Simulation summary

According to PBE, B on the C site (B_C) (site 2 of 2) in Si2CGe in R3m (1 in 8) has a density of states within about 0.4 eV of the Fermi level of 0.176 states/eV per atom.